Calculated properties

1. AbC BaC-stacked SnSSe on SnSe2, with SnSSe ordered S-Sn-Se from the bottom, stacking listed bottom to top, anions in uppercase, layers strained to a common in-plane lattice constant: HSE06-D3(BJ) on r²SCAN+rVV10 geometries (remark: not checked against measurements; sensitive to the layer spacing, which this method didn't relax) total energy relative to the AbC AcB stacking -4.52 meV per unit cell
2. 180°-twisted heterobilayer of MgCl2 atop ZrS2 with the stacking sequence AbC BaC, stacking listed bottom to top, anions in uppercase, layers strained to a common in-plane lattice constant: DFT (LDA) (remark: not checked against measurements) total energy relative to the AbC AcB stacking 12.24 meV per unit cell, perpendicular distance between facing atomic planes of neighbouring layers 2.994 Å, electrostatic potential step Δφ across the slab (vacuum above minus below) 88.1 mV, interlayer shear mode of rigid layers 15.5 1/cm, out-of-plane rigid-layer mode frequency 40.9 1/cm
3. AbC BaC-stacked HfSSe on ZrS2, with HfSSe ordered S-Hf-Se from the bottom, stacking listed bottom to top, anions in uppercase, layers strained to a common in-plane lattice constant: rev-vdW-DF2 (remark: not checked against measurements; sensitive to the choice of valence shells) total energy relative to the AbC AcB stacking 1.31 meV per unit cell, perpendicular distance between facing atomic planes of neighbouring layers 3.008 Å
4. SnSSe/ZrSe2 heterobilayer (SnSSe on top, ordered S-Sn-Se from the bottom) at the midpoint between the AbC AcB and AbC BaC stackings, stacking listed bottom to top, anions in uppercase, layers strained to a common in-plane lattice constant: optB86b-vdW (remark: not checked against measurements; rough, as the gap is nearly or fully closed; sensitive to the choice of valence shells) total energy relative to the AbC AcB stacking 21.45 meV per unit cell, perpendicular distance between facing atomic planes of neighbouring layers 3.087 Å
5. antiparallel bilayer of CdI2-type ZnCl2 on PtS2 with its upper layer shifted 1/6 of the cell's long diagonal from AbC CbA stacking, heterostructure strained to a common lattice, labels start at the bottom plane, capital letters mark anions, AbC AcB stacking sits at 1/3: r²SCAN+rVV10 (remark: not checked against measurements) total energy relative to the AbC AcB stacking 36.49 meV per unit cell, perpendicular distance between facing atomic planes of neighbouring layers 3.458 Å, electrostatic potential step Δφ across the slab (vacuum above minus below) 97.8 mV
6. ZrS2 monolayer capped by SnSSe (Se-Sn-S from the bottom), with the cap layer shifted 1/6 of the long in-plane cell diagonal from AbC CbA stacking, heterostructure strained to a common lattice, labels start at the bottom plane, capital letters mark anions, AbC AcB stacking sits at 1/3: r²SCAN+rVV10 (remark: not checked against measurements) total energy relative to the AbC AcB stacking 45.14 meV per unit cell, perpendicular distance between facing atomic planes of neighbouring layers 3.429 Å, electrostatic potential step Δφ across the slab (vacuum above minus below) -214.5 mV
7. AbC CbA-stacked antiparallel heterobilayer of MgCl2 (top) and SnS2 (bottom), stacking listed bottom to top, anions in uppercase, layers strained to a common in-plane lattice constant: DFT (LDA) (remark: not checked against measurements) total energy relative to the AbC AcB stacking 44.03 meV per unit cell, perpendicular distance between facing atomic planes of neighbouring layers 3.611 Å, electrostatic potential step Δφ across the slab (vacuum above minus below) 47.4 mV
8. HfSe2 monolayer capped by HfSSe (Se-Hf-S from the bottom), with the cap layer shifted 5/6 of the long in-plane cell diagonal from AbC CbA stacking, heterostructure strained to a common lattice, labels start at the bottom plane, capital letters mark anions, AbC AcB stacking sits at 1/3: r²SCAN+rVV10 (remark: not checked against measurements) total energy relative to the AbC AcB stacking 41.94 meV per unit cell, perpendicular distance between facing atomic planes of neighbouring layers 3.500 Å, electrostatic potential step Δφ across the slab (vacuum above minus below) 58.0 mV
9. ZrSSe/PtSe2 heterobilayer (ZrSSe on top, ordered Se-Zr-S from the bottom) at the midpoint between the AbC AcB and AbC BaC stackings, stacking listed bottom to top, anions in uppercase, layers strained to a common in-plane lattice constant: optB86b-vdW (remark: not checked against measurements; sensitive to the choice of valence shells) total energy relative to the AbC AcB stacking 8.84 meV per unit cell, perpendicular distance between facing atomic planes of neighbouring layers 3.115 Å
10. 2L CaI2 (antiparallel, AbC CbA), site order: bottom to top, uppercase = anion: HSE06-D3(BJ) on r²SCAN+rVV10 geometries (remark: not checked against measurements; sensitive to the layer spacing, which this method didn't relax) total energy relative to the AbC AcB stacking 109.84 meV per unit cell
11. AbC BaC-stacked PtSSe on HfS2, with PtSSe ordered Se-Pt-S from the bottom, stacking listed bottom to top, anions in uppercase, layers strained to a common in-plane lattice constant: optB86b-vdW (remark: not checked against measurements; sensitive to the choice of valence shells) total energy relative to the AbC AcB stacking 17.05 meV per unit cell, perpendicular distance between facing atomic planes of neighbouring layers 3.107 Å
12. a bilayer of SnSSe (S-Sn-Se from the bottom) in AbC BaC stacking, sites lettered from the bottom, anions in capitals: r²SCAN+rVV10 (remark: not checked against measurements) total energy relative to the AbC AcB stacking -5.03 meV per unit cell, electrostatic potential step Δφ across the slab (vacuum above minus below) 524.1 mV, electron transfer from the bottom layer to the top layer 2.60 ×10¹² cm⁻²
13. AbC BaC-stacked PtSSe on ZrS2, with PtSSe ordered Se-Pt-S from the bottom, stacking listed bottom to top, anions in uppercase, layers strained to a common in-plane lattice constant: DFT (LDA) (remark: not checked against measurements) total energy relative to the AbC AcB stacking 26.97 meV per unit cell, perpendicular distance between facing atomic planes of neighbouring layers 2.925 Å, electrostatic potential step Δφ across the slab (vacuum above minus below) -765.2 mV, interlayer shear mode of rigid layers 11.9 1/cm, out-of-plane rigid-layer mode frequency 32.3 1/cm
14. antiparallel bilayer of CdI2-type ZnCl2 midway between AbC AcB and AbC BaC stacking, site order: bottom to top, uppercase = anion: HSE06-D3(BJ) on r²SCAN+rVV10 geometries (remark: not checked against measurements; sensitive to the layer spacing, which this method didn't relax) total energy relative to the AbC AcB stacking 9.90 meV per unit cell
15. an antiparallel bilayer of CdCl2 on SnSe2 with its upper layer shifted 7/12 of the cell's long diagonal from AbC CbA stacking, sites lettered from the bottom, anions in capitals, strained to a common lattice, AbC AcB is at 1/3: r²SCAN+rVV10 (remark: not checked against measurements) total energy relative to the AbC AcB stacking 9.06 meV per unit cell, perpendicular distance between facing atomic planes of neighbouring layers 3.198 Å, electrostatic potential step Δφ across the slab (vacuum above minus below) 64.9 mV
16. a bilayer of ZrSSe (Se-Zr-S from the bottom) on ZrS2 with its upper layer shifted 7/12 of the cell's long diagonal from AbC CbA stacking, sites lettered from the bottom, anions in capitals, strained to a common lattice, AbC AcB is at 1/3: r²SCAN+rVV10 (remark: not checked against measurements) total energy relative to the AbC AcB stacking 8.67 meV per unit cell, perpendicular distance between facing atomic planes of neighbouring layers 3.172 Å, electrostatic potential step Δφ across the slab (vacuum above minus below) 20.2 mV